Calculated properties

Within transition-state theory on HSE06//r2SCAN+rVV10 with r2SCAN+rVV10's prefactor, a single In adatom on Si(111), with one Cl on each top Si atom (remark: the same calculation in r2SCAN+rVV10 missed its lab check on barriers; the program warned about an electronic state; may depend on the cell and k-mesh; only a scale, as the barrier is under 3 kT) is found to have a rate per path of hopping in the easiest direction (250 °C) of 1e+11 s⁻¹ and a rate per path of hopping in the easiest direction (400 °C) of 1.8e+11 s⁻¹.
Within transition-state theory on RPBE with PBEsol's prefactor, a single gold adatom on rhodium (111) subjected to 3% in-plane biaxial compression (remark: not checked against measurements; only a scale, as the barrier is under 3 kT) is found to have a rate per path of hopping in the easiest direction (250 °C) of 1.3e+11 s⁻¹ and a rate per path of hopping in the easiest direction (400 °C) of 2.1e+11 s⁻¹.
a single gold adatom on tungsten (110) subjected to 1.5% in-plane biaxial compression was studied in transition-state theory on PBEsol with r2SCAN+rVV10's prefactor (remark: not checked against measurements), where its rate per path of hopping in the easiest direction (25 °C) equals 4e+07 s⁻¹, its rate per path of hopping in the easiest direction (100 °C) equals 2.9e+08 s⁻¹, its rate per path of hopping in the easiest direction (250 °C) equals 2.8e+09 s⁻¹ and its rate per path of hopping in the easiest direction (400 °C) equals 1e+10 s⁻¹.
an isolated Cu adatom on 2 ML of pseudomorphic Ti on Ta(110) was studied in transition-state theory on RPBE with PBEsol's prefactor (remark: not checked against measurements; the added element's arrangement is assumed), where its rate per path of hopping in the easiest direction (25 °C) equals 1.3e+09 s⁻¹, its rate per path of hopping in the easiest direction (100 °C) equals 5.4e+09 s⁻¹ and its rate per path of hopping in the easiest direction (250 °C) equals 2.9e+10 s⁻¹.
Within transition-state theory on PBEsol with r2SCAN+rVV10's prefactor, a single tantalum adatom on copper (110) subjected to 3% in-plane biaxial compression (remark: not checked against measurements; the adatom is metastable, as it's lower once it enters or rearranges the surface; the adatom is partly embedded, or the surface buckles under it; the prefactor is assumed, and may be tenfold off) is found to have a rate per path of hopping in the easiest direction (25 °C) of 7.8e+06 s⁻¹, a rate per path of hopping in the easiest direction (100 °C) of 1.2e+08 s⁻¹, a rate per path of hopping in the easiest direction (250 °C) of 2.5e+09 s⁻¹ and a rate per path of hopping in the easiest direction (400 °C) of 1.4e+10 s⁻¹.
Within transition-state theory on rev-vdW-DF2 with r2SCAN+rVV10's prefactor, a single Zn adatom on monolayer WSe2 (remark: the same calculation in r2SCAN+rVV10 missed its lab check on barriers; only a scale, as the barrier is under 3 kT) is found to have a rate per path of hopping in the easiest direction (25 °C) of 3.5e+11 s⁻¹, a rate per path of hopping in the easiest direction (100 °C) of 3.9e+11 s⁻¹, a rate per path of hopping in the easiest direction (250 °C) of 4.4e+11 s⁻¹ and a rate per path of hopping in the easiest direction (400 °C) of 4.7e+11 s⁻¹.
Within transition-state theory on RPBE with PBEsol's prefactor, a single nickel adatom on titanium (0001) subjected to 3% in-plane biaxial compression (remark: not checked against measurements; probably depends on the cell's size; the clean slab's structure differs between functionals) is found to have a rate per path of hopping in the easiest direction (25 °C) of 6.8e+09 s⁻¹, a rate per path of hopping in the easiest direction (100 °C) of 2.3e+10 s⁻¹ and a rate per path of hopping in the easiest direction (250 °C) of 8.8e+10 s⁻¹.
Os/TiN(100) (single adatom, bare surface) was studied in transition-state theory on RPBE with r2SCAN+rVV10's prefactor (remark: the same calculation in r2SCAN+rVV10 missed its lab check on barriers; the program warned about an electronic state), where its rate per path of hopping in the easiest direction (25 °C) equals 0.34 s⁻¹, its rate per path of hopping in the easiest direction (100 °C) equals 120 s⁻¹, its rate per path of hopping in the easiest direction (250 °C) equals 97000 s⁻¹ and its rate per path of hopping in the easiest direction (400 °C) equals 4e+06 s⁻¹.
a single Zr adatom on bare θ-TaN(0001), ending in Ta was studied in transition-state theory on r2SCAN+rVV10 with rev-vdW-DF2's prefactor (remark: this method missed its lab check on barriers; the program warned about an electronic state; the slab's magnetism may be an artefact), where its rate per path of hopping in the easiest direction (25 °C) equals 3.4e+08 s⁻¹, its rate per path of hopping in the easiest direction (100 °C) equals 2e+09 s⁻¹, its rate per path of hopping in the easiest direction (250 °C) equals 1.4e+10 s⁻¹ and its rate per path of hopping in the easiest direction (400 °C) equals 4.3e+10 s⁻¹.
Within transition-state theory on HSE06//r2SCAN+rVV10, Sb/1T-ZrS<sub>2</sub> monolayer (single adatom) (remark: the same calculation in r2SCAN+rVV10 missed its lab check on barriers; the program warned about an electronic state; may depend on the cell and k-mesh; the prefactor is assumed, and may be tenfold off) is found to have a rate per path of hopping in the easiest direction (25 °C) of 920000 s⁻¹, a rate per path of hopping in the easiest direction (100 °C) of 2.7e+07 s⁻¹, a rate per path of hopping in the easiest direction (250 °C) of 1.4e+09 s⁻¹ and a rate per path of hopping in the easiest direction (400 °C) of 1.3e+10 s⁻¹.
Ag adatom on monolayer MoS<sub>2</sub>, biaxial tensile strain ε = 3%, single-adatom limit was studied in transition-state theory on rev-vdW-DF2 with r2SCAN+rVV10's prefactor (remark: the same calculation in r2SCAN+rVV10 missed its lab check on barriers; only a scale, as the barrier is under 3 kT), where its rate per path of hopping in the easiest direction (25 °C) equals 1.3e+11 s⁻¹, its rate per path of hopping in the easiest direction (100 °C) equals 2.1e+11 s⁻¹, its rate per path of hopping in the easiest direction (250 °C) equals 3.6e+11 s⁻¹ and its rate per path of hopping in the easiest direction (400 °C) equals 4.9e+11 s⁻¹.
a single Bi adatom on Fe(100) was studied in transition-state theory on r2SCAN+rVV10 with RPBE's prefactor (remark: this method missed its lab check on barriers), where its rate per path of hopping in the easiest direction (25 °C) equals 2.2e-05 s⁻¹, its rate per path of hopping in the easiest direction (100 °C) equals 0.058 s⁻¹, its rate per path of hopping in the easiest direction (250 °C) equals 470 s⁻¹ and its rate per path of hopping in the easiest direction (400 °C) equals 68000 s⁻¹.
Within transition-state theory on PBEsol, Ir/1T-HfSe<sub>2</sub> monolayer (single adatom) (remark: the same calculation in r2SCAN+rVV10 missed its lab check on barriers; the prefactor is assumed, and may be tenfold off) is found to have a rate per path of hopping in the easiest direction (25 °C) of 200 s⁻¹, a rate per path of hopping in the easiest direction (100 °C) of 32000 s⁻¹, a rate per path of hopping in the easiest direction (250 °C) of 1.1e+07 s⁻¹ and a rate per path of hopping in the easiest direction (400 °C) of 3.1e+08 s⁻¹.
one adsorbed Ta atom on an Pt(100) substrate was studied in transition-state theory on RPBE with r2SCAN+rVV10's prefactor (remark: the same calculation in r2SCAN+rVV10 missed its lab check on barriers; the adatom is metastable, as it's lower once it enters or rearranges the surface), where its rate per path of hopping in the easiest direction (25 °C) equals 2.2e-22 s⁻¹, its rate per path of hopping in the easiest direction (100 °C) equals 1.5e-15 s⁻¹, its rate per path of hopping in the easiest direction (250 °C) equals 1e-07 s⁻¹ and its rate per path of hopping in the easiest direction (400 °C) equals 0.0021 s⁻¹.
a single In adatom on Hf(0001) was studied in transition-state theory on PBEsol (remark: the same calculation in r2SCAN+rVV10 missed its lab check on barriers), where its rate per path of hopping in the easiest direction (25 °C) equals 8.5e+09 s⁻¹, its rate per path of hopping in the easiest direction (100 °C) equals 2.5e+10 s⁻¹ and its rate per path of hopping in the easiest direction (250 °C) equals 8.8e+10 s⁻¹.
Within transition-state theory on PBEsol with r2SCAN+rVV10's prefactor, Pd/AlN(10-10) (single adatom, bare surface) (remark: the same calculation in r2SCAN+rVV10 missed its lab check on barriers) is found to have a rate per path of hopping in the easiest direction (25 °C) of 73000 s⁻¹, a rate per path of hopping in the easiest direction (100 °C) of 2.3e+06 s⁻¹, a rate per path of hopping in the easiest direction (250 °C) of 1.2e+08 s⁻¹ and a rate per path of hopping in the easiest direction (400 °C) of 1.1e+09 s⁻¹.
an isolated B adatom on clean β-Mo<sub>2</sub>N(001) was studied in transition-state theory on RPBE with rev-vdW-DF2's prefactor (remark: the same calculation in r2SCAN+rVV10 missed its lab check on barriers), where its rate per path of hopping in the easiest direction (25 °C) equals 2.9e-29 s⁻¹, its rate per path of hopping in the easiest direction (100 °C) equals 6.9e-21 s⁻¹, its rate per path of hopping in the easiest direction (250 °C) equals 2.4e-11 s⁻¹ and its rate per path of hopping in the easiest direction (400 °C) equals 4.9e-06 s⁻¹.
Within transition-state theory on r2SCAN+rVV10, one adsorbed H atom on an Os(0001) substrate (remark: this method missed its lab check on barriers) is found to have a rate per path of hopping in the easiest direction (25 °C) of 1.7e+11 s⁻¹ and a rate per path of hopping in the easiest direction (100 °C) of 4.2e+11 s⁻¹.
Within transition-state theory on PBEsol with r2SCAN+rVV10's prefactor, a single Sn adatom on Au(111) (remark: the same calculation in r2SCAN+rVV10 missed its lab check on barriers) is found to have a rate per path of hopping in the easiest direction (25 °C) of 1.5e+10 s⁻¹ and a rate per path of hopping in the easiest direction (100 °C) of 3.8e+10 s⁻¹.
a single Sb adatom on bare β-Si3N4(0001) was studied in transition-state theory on r2SCAN+rVV10 (remark: this method missed its lab check on barriers; the surface is metastable, as it has a lower form), where its rate per path of hopping in the easiest direction (25 °C) equals 3.3e-14 s⁻¹, its rate per path of hopping in the easiest direction (100 °C) equals 6.3e-09 s⁻¹, its rate per path of hopping in the easiest direction (250 °C) equals 0.0067 s⁻¹ and its rate per path of hopping in the easiest direction (400 °C) equals 15 s⁻¹.
an isolated Ge adatom on single-layer MoSe<sub>2</sub> was studied in transition-state theory on HSE06//r2SCAN+rVV10 with r2SCAN+rVV10's prefactor (remark: the same calculation in r2SCAN+rVV10 missed its lab check on barriers; functionals disagree on its spin), where its rate per path of hopping in the easiest direction (25 °C) equals 2.1e+08 s⁻¹, its rate per path of hopping in the easiest direction (100 °C) equals 1e+09 s⁻¹, its rate per path of hopping in the easiest direction (250 °C) equals 5.9e+09 s⁻¹ and its rate per path of hopping in the easiest direction (400 °C) equals 1.6e+10 s⁻¹.
Within transition-state theory on r2SCAN+rVV10, Sb/GaN(10-10) (single adatom, bare surface) (remark: this method missed its lab check on barriers; the search for paths was incomplete; a saddle lies slightly off the traced path; assumes that the spin changes freely along the path) is found to have a rate per path of hopping in the easiest direction (25 °C) of 0.00099 s⁻¹, a rate per path of hopping in the easiest direction (100 °C) of 1.2 s⁻¹, a rate per path of hopping in the easiest direction (250 °C) of 4200 s⁻¹ and a rate per path of hopping in the easiest direction (400 °C) of 380000 s⁻¹.
one adsorbed Hf atom on an Mg(0001) substrate was studied in transition-state theory on PBEsol with r2SCAN+rVV10's prefactor (remark: the same calculation in r2SCAN+rVV10 missed its lab check on barriers; a lower site may have been missed; the adatom is partly embedded, or the surface buckles under it), where its rate per path of hopping in the easiest direction (25 °C) equals 8.4e+09 s⁻¹ and its rate per path of hopping in the easiest direction (100 °C) equals 2.2e+10 s⁻¹.
a single Co adatom on a bare wurtzite ZnO (10-10) slab was studied in transition-state theory on rev-vdW-DF2 with r2SCAN+rVV10's prefactor (remark: the same calculation in r2SCAN+rVV10 missed its lab check on barriers; the search for paths was incomplete; a saddle lies slightly off the traced path; functionals disagree on its spin), where its rate per path of hopping in the easiest direction (25 °C) equals 33000 s⁻¹, its rate per path of hopping in the easiest direction (100 °C) equals 1.3e+06 s⁻¹, its rate per path of hopping in the easiest direction (250 °C) equals 9.2e+07 s⁻¹ and its rate per path of hopping in the easiest direction (400 °C) equals 9.6e+08 s⁻¹.
Within transition-state theory on rev-vdW-DF2 with r2SCAN+rVV10's prefactor, Cl/InAs(110) (single adatom, bare surface) (remark: the same calculation in r2SCAN+rVV10 missed its lab check on barriers) is found to have a rate per path of hopping in the easiest direction (25 °C) of 2.7e+07 s⁻¹, a rate per path of hopping in the easiest direction (100 °C) of 2.4e+08 s⁻¹, a rate per path of hopping in the easiest direction (250 °C) of 2.9e+09 s⁻¹ and a rate per path of hopping in the easiest direction (400 °C) of 1.2e+10 s⁻¹.
an isolated manganese adatom supported on monolayer hexagonal BN was studied in transition-state theory on PBEsol (remark: the same calculation in r2SCAN+rVV10 missed its lab check on barriers; the search for paths was incomplete; the prefactor is assumed, and may be tenfold off; only a scale, as the barrier is under 3 kT), where its rate per path of hopping in the easiest direction (25 °C) equals 5.5e+12 s⁻¹, its rate per path of hopping in the easiest direction (100 °C) equals 7.1e+12 s⁻¹, its rate per path of hopping in the easiest direction (250 °C) equals 1e+13 s⁻¹ and its rate per path of hopping in the easiest direction (400 °C) equals 1.3e+13 s⁻¹.
a single Sn adatom on Mo(100) was studied in transition-state theory on RPBE with PBEsol's prefactor (remark: the same calculation in r2SCAN+rVV10 missed its lab check on barriers), where its rate per path of hopping in the easiest direction (25 °C) equals 1.3e-08 s⁻¹, its rate per path of hopping in the easiest direction (100 °C) equals 0.00016 s⁻¹, its rate per path of hopping in the easiest direction (250 °C) equals 7.2 s⁻¹ and its rate per path of hopping in the easiest direction (400 °C) equals 2700 s⁻¹.
Within transition-state theory on HSE06//r2SCAN+rVV10 with r2SCAN+rVV10's prefactor, a single Zr adatom on monolayer MoTe2 (remark: the same calculation in r2SCAN+rVV10 missed its lab check on barriers) is found to have a rate per path of hopping in the easiest direction (25 °C) of 15000 s⁻¹, a rate per path of hopping in the easiest direction (100 °C) of 810000 s⁻¹, a rate per path of hopping in the easiest direction (250 °C) of 7.6e+07 s⁻¹ and a rate per path of hopping in the easiest direction (400 °C) of 9.4e+08 s⁻¹.
Within transition-state theory on PBEsol with r2SCAN+rVV10's prefactor, one adsorbed Cl atom on an Al(100) substrate (remark: the same calculation in r2SCAN+rVV10 missed its lab check on barriers; only a scale, as the barrier is under 3 kT) is found to have a rate per path of hopping in the easiest direction (100 °C) of 1.6e+11 s⁻¹, a rate per path of hopping in the easiest direction (250 °C) of 3.6e+11 s⁻¹ and a rate per path of hopping in the easiest direction (400 °C) of 5.7e+11 s⁻¹.
Within transition-state theory on PBEsol with r2SCAN+rVV10's prefactor, one adsorbed Zr atom on an Ru(0001) substrate (remark: the same calculation in r2SCAN+rVV10 missed its lab check on barriers) is found to have a rate per path of hopping in the easiest direction (25 °C) of 740000 s⁻¹, a rate per path of hopping in the easiest direction (100 °C) of 1.5e+07 s⁻¹, a rate per path of hopping in the easiest direction (250 °C) of 4.7e+08 s⁻¹ and a rate per path of hopping in the easiest direction (400 °C) of 3.2e+09 s⁻¹.
a single phosphorus adatom on the bare NiSi(010) surface indexed in the Pnma setting with b as the smallest lattice parameter was studied in transition-state theory on rev-vdW-DF2 with r2SCAN+rVV10's prefactor (remark: the same calculation in r2SCAN+rVV10 missed its lab check on barriers; probably depends on the cell's size; the thin slab distorts; the surface is metastable, as it has a lower form), where its rate per path of hopping in the easiest direction (25 °C) equals 0.64 s⁻¹, its rate per path of hopping in the easiest direction (100 °C) equals 270 s⁻¹, its rate per path of hopping in the easiest direction (250 °C) equals 250000 s⁻¹ and its rate per path of hopping in the easiest direction (400 °C) equals 1.1e+07 s⁻¹.
Within transition-state theory on r2SCAN+rVV10 with PBEsol's prefactor, one adsorbed Na atom on an Pd(100) substrate (remark: this method missed its lab check on barriers; the slab's magnetism may be an artefact) is found to have a rate per path of hopping in the easiest direction (25 °C) of 7.4e+09 s⁻¹, a rate per path of hopping in the easiest direction (100 °C) of 2.3e+10 s⁻¹ and a rate per path of hopping in the easiest direction (250 °C) of 8.6e+10 s⁻¹.